{"formula": "InGaPSb", "sg": "P3m1", "xc": "PBEsol", "remark": "doubtful", "mean Fermi velocity [10⁵ m/s]": 3.645}
{"formula": "ordered Hf0.5Zr0.5N", "sg": "P-6m2, no. 187", "xc": "PBE", "remark": "doubtful", "mean Fermi velocity [10⁵ m/s]": 4.777}
{"formula": "ordered Ta0.5Nb0.5P", "sg": "P-6m2, no. 187", "xc": "PBE", "mean Fermi velocity [10⁵ m/s]": 3.703, "shear modulus (Hill average) [GPa]": 120.4, "Young's modulus (Hill average) [GPa]": 299.2, "elastic constant C11 [GPa]": 278.1, "elastic constant C12 [GPa]": 113.1, "elastic constant C13 [GPa]": 150.2}
{"formula": "Ru3Sb", "sg": "Pm-3m, no. 221", "xc": "PBE", "remark": "doubtful", "mean Fermi velocity [10⁵ m/s]": 2.331}
{"formula": "Cu3Au-type PtNi3", "xc": "PW91", "remark": "doubtful", "mean Fermi velocity [10⁵ m/s]": 2.307}
{"formula": "ordered TiSe0.5S0.5", "sg": "Imm2, no. 44", "xc": "rVV10", "remark": "doubtful", "mean Fermi velocity [10⁵ m/s]": 2.495}
{"formula": "hcp Co", "sg": "P63/mmc, no. 194", "xc": "PBE", "remark": "doubtful", "mean Fermi velocity [10⁵ m/s]": 3.489}
{"formula": "ErTlSeTe", "sg": "R3m, no. 160", "xc": "PBE", "mean Fermi velocity [10⁵ m/s]": 0.826, "largest spin moment on one atom [μB]": 2.611}
{"formula": "NiCu3", "sg": "Pmmm, no. 47", "xc": "r2SCAN", "mean Fermi velocity [10⁵ m/s]": 5.172}
{"formula": "AgInSn", "sg": "Cm, no. 8", "xc": "PBEsol", "remark": "doubtful", "mean Fermi velocity [10⁵ m/s]": 10.33}
{"formula": "TiNbRu2", "sg": "Fm-3m, no. 225", "xc": "LDA", "mean Fermi velocity [10⁵ m/s]": 3.358}
{"formula": "ZrN", "sg": "P63/mmc, no. 194", "xc": "PBE", "remark": "doubtful", "mean Fermi velocity [10⁵ m/s]": 4.698}
{"formula": "InAlNSb", "sg": "R3m, no. 160", "xc": "PBE+D3(BJ)", "remark": "doubtful", "mean Fermi velocity [10⁵ m/s]": 4.397}
{"formula": "Ni2CuZn", "sg": "Fm-3m, no. 225", "xc": "PBEsol", "mean Fermi velocity [10⁵ m/s]": 5.954}
{"formula": "WC-type ZrTe", "xc": "revPBE", "mean Fermi velocity [10⁵ m/s]": 2.737}
{"formula": "Cd", "sg": "Fm-3m, no. 225", "xc": "PBE+D3(BJ)+SOC", "remark": "doubtful", "mean Fermi velocity [10⁵ m/s]": 13.37}